DFT results

1. AlB3P4 (P-43m): DFT-HSE06 calculated smallest direct gap 1.753 eV
2. Ga3AlN4 (Cm), +3% biaxial (100) strain at constant perpendicular cell length: DFT (LDA) m_h* (harmonic average over directions) 0.456 m_e, E(ε) − E(0) 28.81 meV/atom, direction-averaged in-plane stress σ_ip (positive for tension) 13.13 GPa
3. γ-titanium aluminide (P4/mmm), at 9 GPa: EAM (force field) lowest zone-center optical phonon frequency (negative if imaginary) 311.8 1/cm
4. B2 MnPd (Pm-3m): DFT (LDA) (remark: not the ground state) net magnetic moment μ 2.1 Bohr magnetons per atom